First-principles data

HfTl₂Br₂I₄ [No. 12] / GW (G0W0 from r2SCAN) / calculated E_g: 3.79 eV
K₂CsBr₃ [No. 139] / HSE06 / calculated min. direct gap: 5.411 eV
ScNb2Mn3 [P4/mmm], at 4 GPa / PBEsol / atomic volume: 14.0 A^3/atom
ZnThN2 [Pmmn] / r2SCAN / E_form: -1.03 eV/atom